{"compound": "Li2Hg", "space_group": "P6222, #180", "method": "a learned potential, on a structure that the potential relaxed and DFT didn't", "equilibrium volume V0 from ML force field relaxation only (no DFT relaxation) [Å^3/atom]": 16.94, "energy of formation ΔEf from a machine-learned interatomic potential at the geometry optimized with that potential rather than DFT [eV per atom]": -0.325, "energy relative to competing phases from a machine-learning potential, on a geometry optimized with the potential but not with DFT [meV atom⁻¹]": 22}